Formula; Symmetry; System; Theory; Remark; Result
rhombohedral lithium niobate; R3c; La_Li defect; DD-RSH-CAM; "the carriers may be the host's own; a charge may not be stable"; "ZPL (e⁻ capture at q = +3) 4.63 eV; Franck–Condon relaxation energy on electron trapping by the +3 charge state 1.79 eV; average phonon energy for electron capture in charge state +3 56 meV; lower limit of the Huang-Rhys parameter for electron capture at q = +3 32.0; classical nonradiative multiphonon (NMP) barrier for electron capture in charge state +3 1.12 eV; peak emission energy Eem for electron capture at charge +3 (if radiative) 2.84 eV"
gas-phase dissociation GaCl2(NEtMe) → GaCl2 + NEtMe; -; -; B2GP-PLYP-D3(BJ)//ωB97X-D3(BJ); not checked against measurements; dissociation energy at 0 K 3.23 eV
NiCl₂(10-14); -; ligand transfer Cl* + Zn(C2H5)2 → C2H5* + ZnCl(C2H5), which hands C2H5 to a top Ni atom (originally bonded to 5 Cl), cell area 1.44 nm²; rev-vdW-DF2//r²SCAN+rVV10; "not checked against measurements; its electronic state is in doubt"; "ΔE (separated reactants → separated products) -0.28 eV; E(adsorbed products) − E(separated reactants) -1.07 eV; E_des(product) 0.79 eV"
gas-phase reaction cyclo[C(CH3)CH2CH2CH2CH2CH] → cyclo[C(CH3)CH2CH2CH2CHCH] + H; -; -; r²SCAN-D4//PBE0-D3(BJ); not checked against measurements; enthalpy change for the reaction at 298 K 319.2 kJ mol⁻¹
amorphous SiO₂ with 4.1×10¹⁴ OH/cm²; -; "Mo(CO)6 adsorbed on a full inhibitor layer of 1,2,4-triazole (bound by triazole + OH* → C2H2N3* + H2O; 3.4 per nm²), supercell area of 1.45 nm²"; rev-vdW-DF2//r²SCAN+rVV10; "not checked against measurements; one patch of a glass that a learned potential made; the slab has a lower form"; adsorption energy of the intact molecule, negative when bound -0.49 eV
hexagonal gallium nitride; -; (Al_Ga + Hᵢ) complex, charge +1, Cs symmetry, local vibrational mode: the 2nd highest of 6; r2SCAN; may lie within the host's longitudinal optical band; "kinetic energy distribution (KED) fraction for one nitrogen atom in the vicinity of the defect 0.35; squared amplitude of the normalised mass-weighted eigenvector on one N atom at a distance of 1.01 Å from the defect H 0.11; kinetic energy distribution (KED) fraction for the Al atom in the defect 0.07; proportion of the vibrational mode's kinetic energy carried by an N neighbour 1.88 Å away from the Al of the defect (greater share of 2 such neighbours) 0.05; kinetic energy distribution (KED) fraction for the H atom in the defect 0.04; proportion of the vibrational mode's kinetic energy carried by an N neighbour 1.88 Å away from the Al of the defect (lesser share of 2 such neighbours) 0.02"
gaseous NHMe⁺; -; rearranged, cation of: methylaminyl radical; ωB97M-V//ωB97X-D3(BJ); -; spin multiplicity of the lowest electronic state 1
Fe adatom on a free-standing 1H-MoSe₂ monolayer with two neighbouring V_Se2 column vacancies, top and bottom Se missing in each; -; -; r²SCAN+rVV10; "not checked against measurements; leaving the opening costs more"; "Eb for penetration through the sheet, from the landing site 0.41 eV; through-sheet diffusion barrier from the deepest site 0.55 eV"
Cl atom loss from gaseous CHFClBr to form CHFBr; -; -; CCSD(T)//ωB97X-D3(BJ); not checked against measurements; dissociation energy at 0 K 3.42 eV
Ge1 Si3; P-4m2; Bᵢ defect, alloy with ordered site occupancies; HSE06; this charge state isn't settled; closest boron–silicon distance, charge state -1 1.98 Å
cyclo[CCCH₂CH₂CHCHCH₂CH]* → cyclo[CCCH₂CHCHCHCH₂CH]* + H* on Rh(211); -; -; r²SCAN+rVV10//rev-vdW-DF2; "not checked against measurements; the slab's lower magnetic state isn't used"; ΔE_rxn (species adsorbed separately) -0.09 eV
polar Pca2₁ phase of ZrO₂ with 3.12 cat.% Mg and compensating vacancies on 1.56% of O sites; -; (111) epitaxial film, +2% biaxial strain, alloy modeled by one Zr₃₁MgO₆₃ SQS; r²SCAN+rVV10; -; "density 5.780 g/cm3; effective frequency of the polar phonons 279 cm-1"